Calculated properties

Crystal; System; Theory; Remark; Result
gaseous SiI(OMe)2; name: iododimethoxosilicon; G0W0@ωB97X-D3(BJ)//ωB97X-D3(BJ); not checked against measurements; "binding energy of the occupied level numbered 7 from the HOMO, degenerate sets counted once 12.2 eV; binding energy of the occupied level numbered 8 from the HOMO, degenerate sets counted once 12.3 eV; binding energy of the occupied level numbered 9 from the HOMO, degenerate sets counted once 12.6 eV; binding energy of the occupied level numbered 10 from the HOMO, degenerate sets counted once 13.5 eV; binding energy of the occupied level numbered 11 from the HOMO, degenerate sets counted once 13.9 eV; binding energy of the occupied level numbered 12 from the HOMO, degenerate sets counted once 15.4 eV"
gaseous TeI; name: tellurium monoiodide; G0W0@ωB97X-D3(BJ)//ωB97X-D3(BJ); not checked against measurements; "binding energy of the occupied level numbered 7 from the HOMO, degenerate sets counted once 11.8 eV; binding energy of the occupied level numbered 8 from the HOMO, degenerate sets counted once 18.2 eV; binding energy of the occupied level numbered 9 from the HOMO, degenerate sets counted once 19.1 eV; binding energy of the occupied level numbered 10 from the HOMO, degenerate sets counted once 22.2 eV"
gaseous Sn(allyl); name: (allyl)tin; G0W0@ωB97X-D3(BJ)//ωB97X-D3(BJ); not checked against measurements; "binding energy of the occupied level numbered 7 from the HOMO, degenerate sets counted once 14.1 eV; binding energy of the occupied level numbered 8 from the HOMO, degenerate sets counted once 14.5 eV; binding energy of the occupied level numbered 9 from the HOMO, degenerate sets counted once 15.0 eV; binding energy of the occupied level numbered 10 from the HOMO, degenerate sets counted once 16.5 eV; binding energy of the occupied level numbered 11 from the HOMO, degenerate sets counted once 18.8 eV; binding energy of the occupied level numbered 12 from the HOMO, degenerate sets counted once 21.9 eV"
gaseous HfF4(PMe3); name: tetrafluoro(trimethylphosphine)hafnium; G0W0@ωB97X-D3(BJ)//ωB97X-D3(BJ); not checked against measurements; "binding energy of the occupied level numbered 7 from the HOMO, degenerate sets counted once 14.9 eV; binding energy of the occupied level numbered 8 from the HOMO, degenerate sets counted once 15.1 eV; binding energy of the occupied level numbered 9 from the HOMO, degenerate sets counted once 15.4 eV; binding energy of the occupied level numbered 10 from the HOMO, degenerate sets counted once 15.8 eV; binding energy of the occupied level numbered 11 from the HOMO, degenerate sets counted once 16.2 eV; binding energy of the occupied level numbered 12 from the HOMO, degenerate sets counted once 18.7 eV"
gaseous IrCp(cod); name: (1,5-cyclooctadiene)(cyclopentadienyl)iridium; G0W0@ωB97X-D3(BJ)//ωB97X-D3(BJ); not checked against measurements; "binding energy of the occupied level numbered 7 from the HOMO, degenerate sets counted once 10.0 eV; binding energy of the occupied level numbered 8 from the HOMO, degenerate sets counted once 10.3 eV; binding energy of the occupied level numbered 9 from the HOMO, degenerate sets counted once 11.0 eV; binding energy of the occupied level numbered 10 from the HOMO, degenerate sets counted once 12.0 eV; binding energy of the occupied level numbered 11 from the HOMO, degenerate sets counted once 12.3 eV; binding energy of the occupied level numbered 12 from the HOMO, degenerate sets counted once 13.2 eV"
gaseous ScCp; name: (cyclopentadienyl)scandium; G0W0@ωB97X-D3(BJ)//ωB97X-D3(BJ); not checked against measurements; "binding energy of the occupied level numbered 7 from the HOMO, degenerate sets counted once 17.6 eV; binding energy of the occupied level numbered 8 from the HOMO, degenerate sets counted once 18.0 eV; binding energy of the occupied level numbered 9 from the HOMO, degenerate sets counted once 22.5 eV; binding energy of the occupied level numbered 10 from the HOMO, degenerate sets counted once 26.9 eV; binding energy of the occupied level numbered 11 from the HOMO, degenerate sets counted once 36.6 eV; binding energy of the occupied level numbered 12 from the HOMO, degenerate sets counted once 38.0 eV"
gaseous WCl4Br; name: bromotetrachlorotungsten; G0W0@ωB97X-D3(BJ)//ωB97X-D3(BJ); not checked against measurements; "binding energy of the occupied level numbered 7 from the HOMO, degenerate sets counted once 11.9 eV; binding energy of the occupied level numbered 8 from the HOMO, degenerate sets counted once 13.1 eV; binding energy of the occupied level numbered 9 from the HOMO, degenerate sets counted once 13.6 eV; binding energy of the occupied level numbered 10 from the HOMO, degenerate sets counted once 13.8 eV; binding energy of the occupied level numbered 11 from the HOMO, degenerate sets counted once 14.1 eV; binding energy of the occupied level numbered 12 from the HOMO, degenerate sets counted once 14.2 eV"
gaseous CH2(SiMe3)2; name: bis(trimethylsilyl)methane; G0W0@ωB97X-D3(BJ)//ωB97X-D3(BJ); -; "binding energy of the occupied level numbered 7 from the HOMO, degenerate sets counted once 13.8 eV; binding energy of the occupied level numbered 8 from the HOMO, degenerate sets counted once 14.2 eV; binding energy of the occupied level numbered 9 from the HOMO, degenerate sets counted once 14.5 eV; binding energy of the occupied level numbered 10 from the HOMO, degenerate sets counted once 14.8 eV; binding energy of the occupied level numbered 11 from the HOMO, degenerate sets counted once 15.3 eV; binding energy of the occupied level numbered 12 from the HOMO, degenerate sets counted once 15.7 eV"